{"formula": "bare Ru(0001) as against amorphous InGaZnO4 with 6.9 × 10¹⁴ OH/cm²", "case": "initial uptake of tricarbonyl(trimethylenemethane)ruthenium after the inhibitor (dimethylamino)trimethylsilane (100 Pa; a full layer wherever it stays), at 10 Pa precursor", "xc": "transition-state theory on r²SCAN+rVV10 (no better than guessing on published processes)", "remark": "this method missed its lab check on sticking probabilities; first steps on ideal surfaces, not a film's selectivity; one patch of a glass that a learned potential made; the slab has a lower form; this approach missed its lab check on selectivity; uptake on InGaZnO4 is rough; uptake on Ru(0001) is rough", "orders of magnitude by which uptake on Ru(0001) is faster than on InGaZnO4 at 150 °C": 25.7, "orders of magnitude by which uptake on Ru(0001) is faster than on InGaZnO4 at 250 °C": 20.6, "orders of magnitude by which uptake on Ru(0001) is faster than on InGaZnO4 at 350 °C": 17.2}